According to rMS-RPBEl, NbZn2Mg (P4/mmm) has a computed VBM–CBM gap of 0.00 eV.
At the GAM level, CuAlS2 (P63/mmc) (+2.4% uniaxial strain along [11-20]) shows a computed VBM–CBM gap of 1.81 eV. In experiments on unstrained CuAlS2 (chalcopyrite, I-42d), the band gap is 3.49 eV.